Computed values

compound; system; theory; remark; shortest Hf–O bond [Å]; Hf-O bond length (max) [Å]; Hf–O bond length to the adsorbate [Å]
aminated (001) surface of monoclinic HfO₂ with 3.8 bridging NH₂ and 3.8 bridging OH groups per nm²; "surface Hf atom (bonded to 5 O, and to O of the adsorbate; 1.4 Å below the adsorbate-free surface's top heavy atom) beside reacted W(CO)6 (turned into C6H2NO6W (with NH2 from the slab, on Hf)), areal coverage of 0.95 per square nanometer"; r²SCAN+rVV10; "the surface is metastable, as it has a lower form; other products may be lower"; 1.95; 2.16; 2.24